α-quartz GeO2 [P3121], vacancy of O next to a vacancy of O, charge -1, spin 1/2, about C2 symmetry, nucleus: Ge with 3 O at 1.80 to 1.82 Å, 2.74 Å from the atom with the most spin, mean of 2 alike
functional: r2SCAN on HSE06 geometries
remark: the isotropic part lacks core polarization
isotropic hyperfine coupling A_iso of the ⁷³Ge nucleus: -404 MHz
⁷³Ge dipolar hyperfine constant T (A∥ = a_iso + 2T): -5.94 MHz

zinc-blende SiGe [F-43m], interstitial H next to interstitial O, an ordered alloy, charge 0, spin 1/2, about Cs symmetry, nucleus: Ge with 4 Si at 2.40 Å, 3.85 Å from the atom with the most spin
functional: HSE06
remark: this charge is never the stable one; the isotropic part lacks core polarization
isotropic hyperfine coupling A_iso of the ⁷³Ge nucleus: -21.4 MHz
⁷³Ge dipolar hyperfine constant T (A∥ = a_iso + 2T): -2.54 MHz